Simulation summary

Y₁₆O₂₁(O₂)₃ (R3), non-spin-polarized / r2SCAN / density 4.97 g/cm³ / cohesive energy 6.86 eV/atom
Sb₂Po₂Te (P3̄m1) / r²SCAN+rVV10 / density 7.58 g/cm³ / energy above competing phases 8 meV/atom / cohesive energy 2.66 eV/atom / states at Fermi level 0.00 per eV per atom
Ti₄Co₆Rh₂In₃Ge (R3̄m), double counting: fixed, bands: r2scan, kelvin: 600 / r²SCAN+DMFT at 600 K with a fixed double counting, paramagnetic / paramagnet's gap by DMFT 0.0 eV
Ag3ScZrTe5 (R3m) / r²SCAN+rVV10 / formation energy -0.64 eV/atom
Ti4Nb3Sn (Im-3m), (110) surface / r2SCAN / surface energy 1.95 J/m2
B₄O₅S (P1) / r²SCAN+rVV10 / density 2.02 g/cm³ / energy above competing phases 75 meV/atom / cohesive energy 6.41 eV/atom
ZnGeC (P-3) / r2SCAN / formation energy 0.06 eV/atom
Sc₃WN₅ (P1) / r2SCAN / volume 12.3 Å³/atom
YCu₃CrTc₃O₁₂ (R3̄) / r²SCAN+U / largest atomic moment 2.35 μB / magnetisation 0.17 T / lead of parallel spins over the best other order -165 meV per magnetic atom
BaNi₂Cl₆ (P1̄) / r²SCAN+U / density 3.32 g/cm³ / energy above competing phases 28 meV/atom
Ag₂Se (C2/m) / DD-r²SCANH with spin-orbit coupling / theoretical band gap 2.45 eV [experiment: Ag2Se (β, orthorhombic, P212121): band gap = 0.15 eV (bulk)]
BeCN₂ (Pnma) / derived from r²SCAN and from AFQMC on cohesion (with the RPA's size correction) / cohesive energy per volume by AFQMC 0.607 eV/Å³
NiMnS₂ (P6₃mc) / r²SCAN+rVV10 / theoretical band gap 0.56 eV
MnFeN2 (I-42d) / r2SCAN / formation energy -0.33 eV/atom
CoHfS₃ (P3̄m1) / r²SCAN+rVV10 / volume 20.6 Å³/atom
La2Tc3O9 (Pmma) / HSE06 / largest atomic moment 1.55 μB / magnetisation 0.00 T / lead of parallel spins over the best other order -238 meV per magnetic atom
Ti₄Fe₃CoSb₄ (P4̄3m) / r2SCAN / magnetic moment 0.25 μB/atom
YScZrO₅ (P2₁/c) / r2SCAN / density 5.04 g/cm³ / energy above competing phases 21 meV/atom / cohesive energy 7.33 eV/atom
CaMn3O4 (Pmn21) / HSE06 / theoretical band gap 2.24 eV
ZrCoPd₂ (P3m1) / r2SCAN / formation energy -0.54 eV/atom
ZrAg4As3 (Cmcm) / r²SCAN+rVV10 / magnetic moment 0.00 μB/atom
CsGa₃Te₈Cl₁₂ (P1), non-spin-polarized / r²SCAN+rVV10 / theoretical least direct gap 1.02 eV
double perovskite Ca₂ScSbO₆, (113̄)-oriented surface / r2SCAN / surface energy 1.49 J/m2
AgTiF₆ (P4/m) / r²SCAN+rVV10 / bulk modulus 45 GPa